DFT results

Zn2STe (R3m, #160)
functional: PBE+D3
CBM effective mass: 0.12 m₀

10H-SiC (P3m1, #156)
functional: GFN1-xTB (tight binding)
CBM effective mass: 0.60 m₀
lab value: SiC (α, P63mc): electron mass = 0.6 m_e (averaged effective mass)